DFT results

At the r2SCAN+U level, NaPb2MnF11 (C2/m) shows an energy above hull of 82 meV/atom, a density of 5.09 g/cm³ and a formation energy with spin-orbit coupling of -2.396 eV/atom.